DFT results

According to harmonic transition-state theory on optB88-vdW//rev-vdW-DF2, the reaction CoCp2* → Co(cyclo[CCHCHCHCH])(Cp)* + H* on Co/Si-terminated CoSi(100) precovered with 1.9 (Cp) per nm² (supercell area of 1.56 nm²) (remark: the same calculation in rev-vdW-DF2 missed its lab check on clean surfaces' barriers; may be too fast, as any rise to the separated fragments isn't counted) has a log10 of the forward rate constant in s⁻¹ (200 °C) of 10.7, a log10 of the forward rate constant in s⁻¹ (300 °C) of 11.0 and a log10 of the forward rate constant in s⁻¹ (400 °C) of 11.2.

According to harmonic transition-state theory on rev-vdW-DF2, the reaction MoH2Cp2* → MoHCp2* + H* on Mo(110) precovered with 10.3 CO per nm² (supercell area of 1.75 nm²) (remark: this method missed its lab check on clean surfaces' barriers; an adsorbate's ring lies on the surface, and has nearly left its metal; an adsorbed state may be short-lived; may be too fast, as any rise to the separated fragments isn't counted) has a log10 of the forward rate constant in s⁻¹ (200 °C) of 3.5, a log10 of the forward rate constant in s⁻¹ (300 °C) of 5.1 and a log10 of the forward rate constant in s⁻¹ (400 °C) of 6.2.

At the harmonic transition-state theory on rev-vdW-DF2 level, the reaction CHC(C)CC* → CCCC* + CH* on Al/Ru-terminated RuAl(110) (remark: this method missed its lab check on barriers) shows a log10 of the forward rate constant in s⁻¹ (200 °C) of 9.7, a log10 of the forward rate constant in s⁻¹ (300 °C) of 10.3, a log10 of the forward rate constant in s⁻¹ (400 °C) of 10.8 and a log10 of the backward rate constant in s⁻¹ (300 °C, per site at unit coverages) of 2.1.

At the harmonic transition-state theory on optB88-vdW//rev-vdW-DF2 level, the reaction Ni(tmeda)Cl2* → NiCl2* + tmeda* on Al/Ni-terminated NiAl(110) precovered with 21.9 Ni per nm² (1.64 nm² cell, tmeda: tetramethylethylenediamine) (remark: the same calculation in rev-vdW-DF2 missed its lab check on clean surfaces' barriers; the program warned about an electronic state; an adsorbed state may be short-lived; the path may rise further; only an estimate, as no saddle converged; may be too fast, as any rise to the separated fragments isn't counted) shows a log10 of the forward rate constant in s⁻¹ (200 °C) of 12.8, a log10 of the forward rate constant in s⁻¹ (300 °C) of 12.9 and a log10 of the forward rate constant in s⁻¹ (400 °C) of 12.9.

At the harmonic transition-state theory on optB88-vdW//rev-vdW-DF2 level, the reaction Hf(CH3O)(MeCp)2* → Hf(MeCp)2* + CH3O* on Si-terminated HfSi(210) (axes b < c < a) (remark: the same calculation in rev-vdW-DF2 missed its lab check on barriers) shows a log10 of the forward rate constant in s⁻¹ (200 °C) of 0.0, a log10 of the forward rate constant in s⁻¹ (300 °C) of 2.3, a log10 of the forward rate constant in s⁻¹ (400 °C) of 4.0 and a log10 of the backward rate constant in s⁻¹ (300 °C, per site at unit coverages) of 9.1.

At the harmonic transition-state theory on r2SCAN+rVV10//rev-vdW-DF2 level, the reaction Ru(hfac)2(CO)2* + O* → Ru(hfac)2(CO)* + CO2* on Ru(0001) (hfac: hexafluoroacetylacetonate) (remark: the same calculation in rev-vdW-DF2 missed its lab check on barriers; a lower path, on which other bonds change too, may exist) shows a log10 of the forward rate constant in s⁻¹ (200 °C, per site at unit coverages) of -10.9, a log10 of the forward rate constant in s⁻¹ (300 °C, per site at unit coverages) of -6.6, a log10 of the forward rate constant in s⁻¹ (400 °C, per site at unit coverages) of -3.7 and a log10 of the backward rate constant in s⁻¹ (300 °C, per site at unit coverages) of -9.5.

According to harmonic transition-state theory on rev-vdW-DF2, CHCCHCHO(a) → CHCHCCH(a) + O(a) on the Rh(100) facet (remark: this method missed its lab check on barriers) has a log10 of the forward rate constant in s⁻¹ (200 °C) of 1.9, a log10 of the forward rate constant in s⁻¹ (300 °C) of 3.9, a log10 of the forward rate constant in s⁻¹ (400 °C) of 5.3 and a log10 of the backward rate constant in s⁻¹ (300 °C, per site at unit coverages) of 2.0.

According to harmonic transition-state theory on RPBE//rev-vdW-DF2, CH2CHCHC* → CHCHCHC* + H* on the Ni/Si-terminated NiSi(010) surface (lattice parameters b < a < c) has a log10 of the forward rate constant in s⁻¹ (200 °C) of 4.5, a log10 of the forward rate constant in s⁻¹ (300 °C) of 6.1 and a log10 of the forward rate constant in s⁻¹ (400 °C) of 7.1.

At the harmonic transition-state theory on r2SCAN+rVV10//rev-vdW-DF2 level, SiH3N(CH3)2* dissociation to SiH2N(CH3)2* + H* on the (10-12) face of Si-terminated TaSi2 carrying 7.9 CH3O per nm² (supercell area of 1.53 nm²) (remark: the same calculation in rev-vdW-DF2 missed its lab check on clean surfaces' barriers; the surface itself rearranges; the layer rearranges into a lower form than its reference; an adsorbed state may be short-lived; it may split as it lands; the layer has a lower arrangement that the search missed; counts from the reactant's rearranged layer; the top may be too high, as its layer is in a higher form than the reactant's; the search may have missed a lower arrangement of the layer; may include a further rebuilding of the surface; may be too fast, as any rise to the separated fragments isn't counted) shows a log10 of the forward rate constant in s⁻¹ (200 °C) of 1.9, a log10 of the forward rate constant in s⁻¹ (300 °C) of 3.2 and a log10 of the forward rate constant in s⁻¹ (400 °C) of 4.1.

At the harmonic transition-state theory on r2SCAN+rVV10//rev-vdW-DF2 level, the reaction NiCp2* → Ni(cyclo[CCHCHCHCH])(Cp)* + H* on Al-terminated Ni2Al3(10-11) (remark: the same calculation in rev-vdW-DF2 missed its lab check on barriers) shows a log10 of the forward rate constant in s⁻¹ (200 °C) of -0.3, a log10 of the forward rate constant in s⁻¹ (300 °C) of 2.0, a log10 of the forward rate constant in s⁻¹ (400 °C) of 3.7, a log10 of the backward rate constant in s⁻¹ (300 °C, per site at unit coverages) of -20.9 and a log10 of the reaction probability per collision from the gas (300 °C) of -2.5.

According to harmonic transition-state theory on r2SCAN+rVV10//rev-vdW-DF2, the reaction Co(acac)2* → Co(acac)* + acac* on Co/Si-terminated CoSi2(110) (acac: acetylacetonate) (remark: the same calculation in rev-vdW-DF2 missed its lab check on barriers; may be bound too weakly, as this method favours another spin) has a log10 of the forward rate constant in s⁻¹ (200 °C) of 8.1, a log10 of the forward rate constant in s⁻¹ (300 °C) of 9.1, a log10 of the forward rate constant in s⁻¹ (400 °C) of 9.7, a log10 of the backward rate constant in s⁻¹ (300 °C, per site at unit coverages) of -3.3 and a log10 of the reaction probability per collision from the gas (300 °C) of 0.0.

At the harmonic transition-state theory on RPBE//rev-vdW-DF2 level, bond scission in AlH(CH3)2* to give AlH(CH3)* and CH3* on Al-terminated Al3Ti(110) with a pre-existing F adlayer of 15.0 atoms per nm² (supercell area of 1.4 nm²) (remark: the surface itself rearranges; an adsorbed state may be short-lived; the layer has a lower arrangement that the search missed; the barrier may be too high, as the path starts above the reactants' lowest state; the saddle has no imaginary mode on a rigid slab; the layer rearranges into a higher form than its reference, and a lower one may exist; may include a further rebuilding of the surface; the saddle is mainly another motion than the bond's breaking) shows a log10 of the forward rate constant in s⁻¹ (200 °C) of -4.8, a log10 of the forward rate constant in s⁻¹ (300 °C) of -1.9 and a log10 of the forward rate constant in s⁻¹ (400 °C) of 0.2.

According to harmonic transition-state theory on r2SCAN+rVV10//rev-vdW-DF2, C2H5* dissociating to C2H4* + H* on Al/Cu-terminated η2-CuAl(001) (b < c < a) (remark: the same calculation in rev-vdW-DF2 missed its lab check on barriers) has a log10 of the forward rate constant in s⁻¹ (200 °C) of -1.2, a log10 of the forward rate constant in s⁻¹ (300 °C) of 1.1, a log10 of the forward rate constant in s⁻¹ (400 °C) of 2.7 and a log10 of the backward rate constant in s⁻¹ (300 °C, per site at unit coverages) of 3.4.

According to harmonic transition-state theory on r2SCAN+rVV10//rev-vdW-DF2, the reaction CCHCHCHC* → CHCHCHC* + C* on Ru/Si-terminated CsCl-type RuSi(110) precovered with 14.4 Si per nm² (supercell area of 0.97 nm²) (remark: the same calculation in rev-vdW-DF2 missed its lab check on clean surfaces' barriers; the surface itself rearranges; the barrier may be too high, as the path starts above the reactants' lowest state; the layer rearranges into a higher form than its reference, and a lower one may exist) has a log10 of the forward rate constant in s⁻¹ (200 °C) of -4.9, a log10 of the forward rate constant in s⁻¹ (300 °C) of -1.8, a log10 of the forward rate constant in s⁻¹ (400 °C) of 0.4 and a log10 of the backward rate constant in s⁻¹ (300 °C, per site at unit coverages) of 4.0.

According to harmonic transition-state theory on rev-vdW-DF2, the reaction Ir(CH2CHCHCH2)(Cp)* → Ir(cyclo[CCHCHCHCH])(CH2CHCHCH2)* + H* on Ir(211) precovered with 7.7 NH per nm² (supercell area of 1.82 nm²) (remark: this method missed its lab check on clean surfaces' barriers; may be too fast, as any rise to the separated fragments isn't counted) has a log10 of the forward rate constant in s⁻¹ (200 °C) of 2.1, a log10 of the forward rate constant in s⁻¹ (300 °C) of 4.0 and a log10 of the forward rate constant in s⁻¹ (400 °C) of 5.3.

At the harmonic transition-state theory on rev-vdW-DF2 level, the reaction SiH3Cl* → SiH3* + Cl* on Si-terminated PtSi(011) (axes b < a < c) precovered with 15.8 Si per nm² (supercell area of 1.58 nm²) (remark: this method missed its lab check on clean surfaces' barriers; the search may have missed a lower arrangement of the layer) shows a log10 of the forward rate constant in s⁻¹ (200 °C) of 6.6, a log10 of the forward rate constant in s⁻¹ (300 °C) of 7.4, a log10 of the forward rate constant in s⁻¹ (400 °C) of 8.0 and a log10 of the reaction probability per collision from the gas (300 °C) of -4.5.

According to harmonic transition-state theory on rev-vdW-DF2, the reaction MoCl4* + Si* → MoCl3* + SiCl* on Si-terminated tetragonal MoSi2(112) precovered with 16.9 Si per nm² (supercell area of 1.24 nm²) (remark: this method missed its lab check on clean surfaces' barriers; the surface itself rearranges; the layer rearranges into a lower form than its reference; the layer has a lower arrangement that the search missed; may be too fast, as any rise to the separated fragments isn't counted) has a log10 of the forward rate constant in s⁻¹ (200 °C, per site at unit coverages) of 6.8, a log10 of the forward rate constant in s⁻¹ (300 °C, per site at unit coverages) of 7.9 and a log10 of the forward rate constant in s⁻¹ (400 °C, per site at unit coverages) of 8.7.

According to harmonic transition-state theory on r2SCAN+rVV10//rev-vdW-DF2, CH3CH(CH3)CH3* dissociating to CH3CH(CH2)CH3* + H* on Al/Cu-terminated θ-CuAl2(101) (remark: the same calculation in rev-vdW-DF2 missed its lab check on barriers) has a log10 of the forward rate constant in s⁻¹ (200 °C) of -2.5, a log10 of the forward rate constant in s⁻¹ (300 °C) of 0.0, a log10 of the forward rate constant in s⁻¹ (400 °C) of 1.8, a log10 of the backward rate constant in s⁻¹ (300 °C, per site at unit coverages) of -0.2 and a log10 of the reaction probability per collision from the gas (300 °C) of -12.3.